Within DFT-r2SCAN, a dilute Nb impurity in NiAs-type PdTe (remark: it replaces Pd; with a chemical potential of -0.49 eV for the replaced atom) is found to have an enthalpy of solution from the pure element of 0.01 eV.
Within DFT-r2SCAN, a dilute Si impurity in Zn₇Ru₉Sb₈ (space group Fm-3m) (remark: it replaces Zn; with a chemical potential of -0.28 eV for the replaced atom) is found to have an enthalpy of solution from the pure element of -1.53 eV.
A dilute Ba impurity in PdNb₂S₆ (space group C2/m) was studied in r2SCAN+rVV10 (remark: it replaces S; with a chemical potential of -0.32 eV for the replaced atom), where its enthalpy of solution from the pure element equals -2.68 eV.
Within DFT-r2SCAN, a dilute V impurity in tetragonal WSi₂ (space group I4/mmm) (remark: it replaces W; with a chemical potential of -0.94 eV for the replaced atom) is found to have an enthalpy of solution from the pure element of -1.36 eV.